Computed values

Ni2CuAl3 [#65], 5 GPa by EAM (force field) => V/N 12.9 Å³/atom
PbWF6 [Fm-3m] by DFT-LDA => formation energy -2.51 eV per atom
B1 SrO, -1.6% (001) biaxial strain by r2SCAN meta-GGA => ρ 5.129 g/cm^3, average nearest-neighbor distance 2.539 Å, minimum first-shell coordination distance d_min of O 2.539 Å, longest center-to-vertex distance in the O coordination polyhedron 2.603 Å, lattice strain Δd/d0 of the (001) planes 0.884 %; vs experimental value: unstrained SrO (Fm-3m): density 5.009 g/cm³ (298 K)
Zr2PdIn [P4/mmm] by SevenNet-l3i5 (machine-learned potential) => V/N 20.9 Å³/atom
ordered Sn0.375Si0.625 [#121] by DFT-LDA (remark: without LO-TO splitting) => highest Γ-point phonon frequency 460 cm-1
V4ZnC2Sb [#187] by HSE06 hybrid DFT => density of states within about 0.2 eV of the Fermi energy 0.594 states/eV per atom
Y3PtAg2 [#123] by r2SCAN meta-GGA => lattice parameter along the a axis 3.558 Å, c lattice constant 10.84 Å, ρ 8.199 g/cm^3, average nearest-neighbor distance 3.069 Å, average distance d_avg from Pt to the 8 nearest atoms 3.023 Å
MnGa [P213] by r2SCAN meta-GGA => density of states within about 0.2 eV of the Fermi energy 0.555 states/eV per atom, near-EF spin polarization -69.25 %, maximum site-projected spin moment 3.397 μ_B